HfO2 on Si(001) with a SiO2 interlayer, interface 4, the lower (001) face of Si against SiO2; r2SCAN (remark: one small model of the interface; the same calculation in HSE06 missed its lab check); valence band offset, E_VBM(Si) − E_VBM(a-SiO2): 3.18 eV; conduction band step going from Si up to amorphous SiO2: 2.42 eV
a stack of SiO2 on Si(110), interface 1; HISS (remark: one small model of the interface; the same calculation in HSE06 missed its lab check); valence band offset, E_VBM(Si) − E_VBM(a-SiO2): 4.01 eV; conduction band step going from Si up to amorphous SiO2: 3.12 eV